Computed values

## InMg2AgSe4 in Cm
r²SCAN+rVV10 results
density: 4.56 g/cm^3
energy above the lowest-energy combination of other phases: 36 meV atom⁻¹
cohesive energy (E_coh): 3.48 eV per atom

## KGeON in Pca2_1
AFQMC on cohesion (with the RPA's size correction) results
cohesive energy from auxiliary-field quantum Monte Carlo: 4.312 eV per atom
fraction of the cohesive energy due to electron correlation: 45 %